Computed values

r²SCAN run on C1 N4 Si2 (Aea2), Zn_Si defect (remark: this charge state isn't settled) finished: Bader charge of the Zn atom in charge state +2 = 1.20 e, Bader charge of the Zn atom in charge state -4 = 1.22 e
r2SCAN+rVV10 run on (110) surface of ZnF2 with one extra ZnF2 unit, added Zn atom (originally bonded to 5 F) carrying 1 Br (the surface has 1 F fewer), periodic surface cell, 1.65 nm² in area finished: Bader charge of the Zn atom = 1.36 e, Δz(Zn), outward positive = 0.09 angstrom, smallest bond length linking the zinc atom to the surface = 1.92 angstrom, Nb(Zn–surface), remaining = 4